According to PET-OMat-S (machine-learned potential), Zr(Co)^{0} in tetragonal AuCoZr4 in I422, no. 97 (supercell size: 24 atoms, reference: pure elements) has a formation enthalpy of 1.20 eV.
At the MACE-MPA-0 (machine-learned potential) level, Va(Si)^{0} in monoclinic ordered Ge0.8Si0.2 in C2/m, no. 12 (in the silicon-rich limit, using a cell of 30 atoms) shows a formation enthalpy of 1.78 eV.
At the PBEsol level, Va(Ni)^{0} (site 2 of 2) in orthorhombic SnNi3 in Pmmn, no. 59 (in the tin-rich limit, using a cell of 32 atoms) shows a formation enthalpy of 0.50 eV.
According to PW91, Ga(i)^{0} in hexagonal gallium nitride (N-rich chemical potentials, 36 atoms per supercell, biaxial ε∥ = +0.75% in (0001)) (remark: doubtful: it includes the strain energy of another functional's geometry) has a formation enthalpy of 9.67 eV.
According to MACE-MPA-0 (machine-learned potential), Va(S)^{0} (site 2 of 3) in trigonal WNbS3Te in P3m1, no. 156 (supercell size: 24 atoms, reference: pure elements) (remark: doubtful: it includes the strain energy of another functional's geometry) has a formation enthalpy of 2.35 eV.
At the SevenNet-0 (machine-learned potential) level, a neutral Si vacancy (6-fold site) in γ-Si3N4 in Fd-3m (28-atom cell, N-rich) shows a formation enthalpy of 7.33 eV.
According to LAK, Li(i)^{0} in alpha-LiSiNO (supercell size: 32 atoms, reference: pure elements) (remark: doubtful: it includes the strain energy of another functional's geometry) has a formation enthalpy of 3.20 eV.
According to SevenNet-0 (machine-learned potential), C(Si)^{0} in rhombohedral SnSi3CGe3 in R3m, no. 160 (supercell size: 32 atoms, reference: pure elements) has a formation enthalpy of 1.95 eV.
According to r²SCAN, Sn(Ge)^{0} in tetragonal ordered Sn0.25Ge0.125Si0.625 in P-42m, no. 111 (supercell size: 32 atoms, reference: pure elements) has a formation enthalpy of 0.19 eV.
According to PBEsol, Va(O)^{0} in ferroelectric sodium nitrite (supercell size: 32 atoms, reference: pure elements) has a formation enthalpy of 2.98 eV.
According to LDA, Ge(Zr)^{0} (next to 4 Ge, 4 S and 1 Se) in tetragonal Zr2Ge2SeS in P4mm, no. 99 (supercell size: 24 atoms, reference: pure elements) has a formation enthalpy of 4.00 eV.
At the MACE-MPA-0+D3(BJ) (machine-learned potential) level, a neutral Si vacancy in SnSiO4 in Cmmm (24-atom cell, from the pure elements) shows a formation enthalpy of 13.44 eV.
At the rSCAN level, Si(Ge)^{0} (site 1 of 2) in rhombohedral Si2CGe in R3m, no. 160 (supercell size: 32 atoms, reference: pure elements) (remark: doubtful: it includes the strain energy of another functional's geometry) shows a formation enthalpy of -0.35 eV.
At the PET-MAD-S 1.6 (machine-learned potential) level, Al(Cu)^{0} (next to 4 Al, 3 Cu, 1 Pd and 2 Sn) in monoclinic SnAl4Cu4Pd in Cm, no. 8 (supercell size: 30 atoms, reference: pure elements) shows a formation enthalpy of 0.60 eV.
At the SevenNet-0 (machine-learned potential) level, Va(F)^{0} (site 4 of 4) in monoclinic ordered Mg0.75Cd0.25F2 in P2/m, no. 10 (supercell size: 24 atoms, reference: pure elements) shows a formation enthalpy of 4.83 eV.
According to r²SCAN, Va(Zn)^{0} in hexagonal Zn3Li in P63/mmc, no. 194 (in the zinc-rich limit, using a cell of 24 atoms) has a formation enthalpy of 0.96 eV.
At the r²SCAN level, Nb(Ti)^{0} in monoclinic MoNbTiSi6 in P2, no. 3 (supercell size: 36 atoms, reference: pure elements) shows a formation enthalpy of 0.14 eV.
At the SevenNet-0 (machine-learned potential) level, Va(O)^{0} (3-fold site) in m-zirconia (in the oxygen-rich limit, using a cell of 24 atoms) shows a formation enthalpy of 6.14 eV.
According to PBE, a neutral Nb vacancy (6-fold site) in TaNbCN in P3 (36-atom cell, from the pure elements) has a formation enthalpy of 6.58 eV.
According to LAK, a neutral Si vacancy (next to 6 Hf and 2 Si) in C49 HfSi2 in Cmcm (30-atom cell, Hf-rich) (remark: doubtful: it includes the strain energy of another functional's geometry) has a formation enthalpy of -0.46 eV.
According to PBEsol, Va(O)^{0} (next to 2 Re) in tetragonal ReWO6 in P4/mmm, no. 123 (supercell size: 32 atoms, reference: pure elements) (remark: doubtful: it includes the strain energy of another functional's geometry) has a formation enthalpy of 4.43 eV.
At the PBE level, Va(C)^{0} in cubic diamond (carbon) (supercell size: 54 atoms, reference: pure elements) shows a formation enthalpy of 6.04 eV. Experiment gives C (graphite, P63/mmc) a vacancy formation energy of 7 eV (experimental estimate).
At the r²SCAN level, a neutral Cs vacancy in CsLaZnTe3 in Cmcm (36-atom cell, from the pure elements) (remark: doubtful: it includes the strain energy of another functional's geometry) shows a formation enthalpy of 3.64 eV.
At the PBEsol level, Pd(Co)^{0} (site 2 of 5) in monoclinic PdCo5 in Cm, no. 8 (in the palladium-rich limit, using a cell of 36 atoms) shows a formation enthalpy of 0.25 eV.
At the r²SCAN level, Va(O)^{0} (site 1 of 6) in orthorhombic Ti3SrBa2O9 in Pmm2, no. 25 (supercell size: 30 atoms, reference: pure elements) (remark: doubtful: it includes the strain energy of another functional's geometry) shows a formation enthalpy of 5.92 eV.
According to PBE, a neutral N vacancy (site 5 of 6) in InAl5N6 in Cm (36-atom cell, from the pure elements) has a formation enthalpy of 4.10 eV.
According to SevenNet-0 (machine-learned potential), Al(Sb)^{0} (next to 3 Al and 1 Ga) in rhombohedral ordered Ga0.5Al0.5Sb in R3m, no. 160 (supercell size: 28 atoms, reference: pure elements) has a formation enthalpy of 1.41 eV.
According to PET-OMat-S+D3(BJ) (machine-learned potential), Va(Cd)^{0} (next to 1 Se and 3 Te) in trigonal Cd3SeTe2 in P3m1, no. 156 (supercell size: 24 atoms, reference: pure elements) has a formation enthalpy of 2.45 eV.
According to PET-MAD-S 1.6 (machine-learned potential), a neutral C interstitial in LuThAl6 in P-6m2 (24-atom cell, from the pure elements) has a formation enthalpy of 0.41 eV.
According to PBEsol, Va(Na)^{0} (6-fold site) in orthorhombic Na2SO4 (sodium sulfate) in Cmcm, no. 63 (supercell size: 28 atoms, reference: pure elements) has a formation enthalpy of 4.81 eV.
According to PBEsol, Cu(i)^{0} in trigonal Ga2NP in P3m1, no. 156 (supercell size: 36 atoms, reference: pure elements) has a formation enthalpy of 1.53 eV.
According to WC, a neutral O vacancy (site 5 of 6) in Hf3ZrO8 in Pmm2 (24-atom cell, from the pure elements) (remark: doubtful: it includes the strain energy of another functional's geometry) has a formation enthalpy of 6.48 eV.